First-principles data

| Crystal | Space group | System | Theory | Remark | Result |
|---|---|---|---|---|---|
| a-HfO2 (6.7 OH/nm²) | - | O atom (bonded to 2 H, and to Hf of the surface; donating an H bond to O) of intact adsorbed H2O, coverage = 0.84/nm2 | PBEsol ΔSCF on r2SCAN+rVV10 geometries | not checked against measurements; one small patch, and a learned potential made the glass | O 1s chemical shift referenced to the oxygen atom bonded to 2 H in the free H2O molecule -2.14 eV |
| ceria (CeO2) | Fm-3m | Ge on Ce's site | G₀W₀@r2SCAN + r2SCAN relaxation energies | r2SCAN misplaces the host's 4f levels; the host's gap may be too narrow; the carriers probably lie mostly on the host's atoms; not converged with the cell's size; not checked against measurements | charge-state transition level (3+/2+) referenced to the VBM 0.50 eV |
| bare Mo(110) surface | - | reaction MoO2Cl2 → MoO2Cl* + Cl* at a full inhibitor layer of butylamine (bound by BuNH2 → C4H10N* + ½ H2; 5.9 per nm²), slab cell with a surface area of 1.54 nm² | r2SCAN+rVV10 | not checked against measurements; the inhibitors move aside, over an unknown barrier; the top may be a constrained point on the way into the layer | transition-state energy referenced to the reactants at infinite separation 1.24 eV |
| amorphous multicomponent oxide with In, Ga and Zn cations in a mole ratio of 10:1:1 | - | O atom (bonded to 3 In; 3.03 Å from the defect) at interstitial H (charge -1; as H on metal; nearest metals In at 1.8 Å, In at 2.1 Å, Ga at 2.9 Å, In at 3.6 Å and In at 3.7 Å) | LAK on r2SCAN geometries | such values missed their lab check; a learned potential made the glass; usually not the lowest form at this charge | ¹⁷O quadrupolar coupling constant C_Q 3.53 MHz |
| 3C-SiC | F-43m | Cu at an interstitial site, defects of charge +1 at 1 × 10²⁰ cm⁻³, no scattering by free electrons or holes | PBEsol (partly with r2SCAN force constants) + T-matrix and Boltzmann transport | the same calculation in r2SCAN missed its lab check on dopants that give free carriers; the defect's scattering is probably a little low; may not be converged in the phonon mesh | kL (T = 200 K) 285 W/m-K; kL (T = 400 K) 160 W/m-K; kL (T = 600 K) 114 W/m-K |
| Ta3N5 | Cmcm | C at an interstitial site | r2SCAN with HSE06 band edges | a lower state may be missing; a further charge may be stable | max. stable charge state q 4 e; lowest stable charge state q -2 e |
| monoclinic ZrO2 | P21/c | S dopant on an O site, charge 0, on the O site with 3 Zr at 2.05 to 2.16 Å, atom: O with 3 Zr at 2.04 to 2.28 Å, 2.8 Å from the defect | r²SCAN | - | net Bader charge on O in the ground state -1.30 e; O Bader charge variation ΔQ with respect to the perfect lattice 0.00 e |
| V_O near the interfaces of a HfO2/SiO2 bilayer on Si(001) | - | 0.1 Å into the amorphous HfO2 from interface 2, the first interface of SiO2 with HfO2, at a site bonded to 2 Hf + 1 Si | HSE | one site in one model; a nearby site is lower; a lower state of another sort isn't counted; the defect moves or rebonds away from this site; not converged with the cell's size; this method missed its lab check | effective U for charge state 0 1.67 eV |
| a-In2O3 | - | In atom (bonded to 5 O; 3.19 Å from the defect) at interstitial H (charge -1; as H on metal; nearest metals In at 1.9 Å, In at 2.0 Å, In at 2.9 Å, In at 3.0 Å and In at 3.2 Å) | LAK on r2SCAN geometries | such values missed their lab check, which had only other elements; a learned potential made the glass; usually not the lowest form at this charge; the sign means little, as η is near 1 | QCC C_Q for In-115 -155 MHz |
| (101) surface of α-cristobalite SiO2 with a single-silanol density of 4.9 nm⁻² | - | etch step (*O)3Si(SH) + HF(g) → (*O)3SiF + H2S(g) (HF replacing SH), 1.63 nm² slab model | r2SCAN+rVV10 | this method missed its lab check on barriers | Ea (from the adsorbed state) 1.44 eV; ΔE‡ measured from the separated reactants 0.89 eV; reverse activation energy relative to the adsorbed products 1.90 eV |
| Ag/Cu(111) (single adatom) | - | - | r2SCAN+rVV10 | this method missed its lab check on barriers | Ed (hopping, easiest direction) 0.043 eV |
| Al-doped, O-deficient anatase TiO2 (4 Al_Ti + 2 V_O in 8 f.u.) | - | relaxed to zero stress, lowest-energy configuration sampled, SG P1, axes as in ideal anatase, a ≤ b | GGA-PBEsol | the same calculation in PBEsol on the r2SCAN+rVV10 structure missed its lab check; the anatase cell is probably only metastable; the anatase cell is partly reconstructed | optical dielectric constant along the a axis 4.11; high-frequency dielectric constant along b 4.17; ε^∞_cc 4.60 |
| gaseous SnMe(NH2) | - | name: amido(methyl)tin | ωB97X-D3(BJ) | - | Sn-C internuclear distance 2.180 Å; Sn-N internuclear distance 2.010 Å; ∠C–Sn–N 93 deg |
| the reaction chd* → cyclo[CH2CHCHCHCHCH]* + H* on Al-terminated Al3Ti(110) | - | chd: 1,3-cyclohexadiene | rev-vdW-DF2 | this method missed its lab check | Ea from the adsorbed reactant 0.88 eV; apparent activation energy relative to the gas-phase reactant 0.09 eV |
| decomposition of surface-bound CCCCHO to surface-bound CCCCO and hydrogen adatom on Ru(10-11) | - | - | harmonic transition-state theory on rev-vdW-DF2 | this method missed its lab check on barriers | 200 °C forward rate constant, log10(k/s⁻¹) 6.3; 300 °C forward rate constant, log10(k/s⁻¹) 7.5; 400 °C forward rate constant, log10(k/s⁻¹) 8.4; lg(k_rev/s⁻¹) at 300 °C, site-normalised, unit coverages 6.9 |
| clean (100) facet of the cubic polymorph of TaN (distorted structure) | - | surface Ta atom (bonded to 5 N and H, and to C of the adsorbate; 0.7 Å below the adsorbate-free surface's top heavy atom; one of 2 alike) beside intact adsorbed AlMe3, coverage = 0.65/nm2 | r2SCAN+rVV10 | the thin slab distorts; the surface is metastable, as it has a lower form | distance from Ta to its nearest bonded N neighbour 2.17 Å; maximum bond distance r_max(Ta–N) 2.35 Å; tantalum–hydrogen bond length 2.28 Å; distance from surface Ta to the bonded C atom of the adsorbate 2.53 Å |